DFT results

At the r²SCAN ΔSCF on HSE06 geometries level, a Si atom (bonded to 2 O at 1.59 to 1.61 Å, 1 Cl at 2.10 Å and 1 Si at 2.38 Å; bonded to the added Cl; 0.6 Å into the Si from the interface) at a regular Si-Si bond with added H and Cl (charge 0; 1.0 Å into the Si from the interface) in a stack of SiO₂ on (001) silicon (model 2) (remark: atoms' shifts narrowly missed their lab check; one small model of the interface; the frozen core made Si's shifts 12% too large in test molecules) shows a ΔEB(Si 2p) referenced to the mean EB inside the Si without the defect of 2.75 eV.
At the HSE06 ΔSCF level, a Si atom (bonded to 4 O at 1.61 to 1.65 Å; 2.8 Å from the defect's centre; 1.8 Å into the amorphous SiO2 from the interface) at interstitial H (charge -1; 2.3 Å into the amorphous SiO2 from the interface) in a stack of amorphous HfO₂ film on amorphous SiO₂ (remark: atoms' shifts narrowly missed their lab check; one small model of the interface; the frozen core made Si's shifts 12% too large in test molecules) shows a core-level shift (CLS) of Si 2p from its mean binding energy inside the pristine (defect-free) amorphous SiO₂ of -1.06 eV.